Computed values

Compound  Case  Method  Remark  Result
NiSi (MnP-type), (011) twin boundary, W on Ni site  one impurity atom per 0.66 nm²  PBEsol  not checked against measurements  segregation energy from a substitutional site in bulk NiSi (negative if bound) (most stable site) -0.15 eV
atomic N adsorbed on α-cristobalite SiO2(101) with 4.9 Si-H per nm²  0.61/nm² coverage  ωB97M-V//r²SCAN+rVV10  not checked against measurements; at best metastable, as a reacted form is lower in r2SCAN+rVV10; a bond of the surface opens  adsorption energy (negative if bound) -0.27 eV; adsorption energy (against half a free N2 molecule) 4.74 eV